Computed values

Ba2SrThSe7 (Imm2) by r2SCAN+SOC -> hole-band spin splitting 72 meV, spin splitting of the conduction band 0.00 meV, CB spin-splitting coefficient α 0.08 eV Å
Mg2NbPt3Sb3 (Cc) by r2SCAN+SOC -> hole-band spin splitting 13 meV, spin-splitting coefficient α_VB 0.38 eV Å, spin splitting of the conduction band 0.00 meV, CB spin-splitting coefficient α 0.19 eV Å
Sr2YAsO6 (R-3) by r2SCAN+SOC -> hole-band spin splitting 0.00 meV, spin-splitting coefficient α_VB 0.00 eV Å, spin splitting of the conduction band 0.00 meV, CB spin-splitting coefficient α 0.00 eV Å
La2YCuTe5 (Cmc2_1) by r2SCAN+SOC -> hole-band spin splitting 7 meV, spin-splitting coefficient α_VB 0.36 eV Å, spin splitting of the conduction band 5 meV, CB spin-splitting coefficient α 0.18 eV Å
ZnHPO4·H2O (P-1) by r2SCAN+SOC -> hole-band spin splitting 0.00 meV, spin-splitting coefficient α_VB 0.00 eV Å, spin splitting of the conduction band 0.00 meV, CB spin-splitting coefficient α 0.00 eV Å
ordered MoTe0.5S1.5 (P3m1) by r2SCAN+SOC -> hole-band spin splitting 0.00 meV, spin-splitting coefficient α_VB 0.06 eV Å, spin splitting of the conduction band 3 meV
C6H4Cu2N2S2 (Ama2) by r2SCAN+SOC -> hole-band spin splitting 0.00 meV, spin splitting of the conduction band 0.00 meV
FrK2At3 (P-3m1) by r2SCAN+SOC -> hole-band spin splitting 0.00 meV, spin-splitting coefficient α_VB 0.00 eV Å, spin splitting of the conduction band 0.00 meV, CB spin-splitting coefficient α 0.00 eV Å
Fr2AgAs (Cmcm) by r2SCAN+SOC -> hole-band spin splitting 0.00 meV, spin-splitting coefficient α_VB 0.00 eV Å, spin splitting of the conduction band 0.00 meV, CB spin-splitting coefficient α 0.00 eV Å
LuTiO3Br (C2/m) by r2SCAN+SOC -> hole-band spin splitting 0.00 meV, spin-splitting coefficient α_VB 0.00 eV Å, spin splitting of the conduction band 0.00 meV, CB spin-splitting coefficient α 0.00 eV Å
K2Ag2ThTe4 (C2/m) by r2SCAN+SOC -> hole-band spin splitting 0.00 meV, spin-splitting coefficient α_VB 0.00 eV Å, spin splitting of the conduction band 0.00 meV, CB spin-splitting coefficient α 0.00 eV Å
Na2Cr2O7 (P-1) by r2SCAN+SOC -> hole-band spin splitting 0.00 meV, spin-splitting coefficient α_VB 0.00 eV Å, spin splitting of the conduction band 0.00 meV, CB spin-splitting coefficient α 0.00 eV Å
C5H8F4N2O (C2/c) by r2SCAN+SOC -> hole-band spin splitting 0.00 meV, spin-splitting coefficient α_VB 0.00 eV Å, spin splitting of the conduction band 0.00 meV, CB spin-splitting coefficient α 0.00 eV Å
Sr2P2Se6 (P2_1/c) by r2SCAN+SOC -> hole-band spin splitting 0.00 meV, spin-splitting coefficient α_VB 0.00 eV Å, spin splitting of the conduction band 0.00 meV, CB spin-splitting coefficient α 0.00 eV Å
Rb4AgAuBi2 (C2/m) by r2SCAN+SOC -> hole-band spin splitting 0.00 meV, spin-splitting coefficient α_VB 0.00 eV Å, spin splitting of the conduction band 0.00 meV, CB spin-splitting coefficient α 0.00 eV Å
C14H12InN5O8 (Aea2) by r2SCAN+SOC -> hole-band spin splitting 0.00 meV, spin splitting of the conduction band 0.00 meV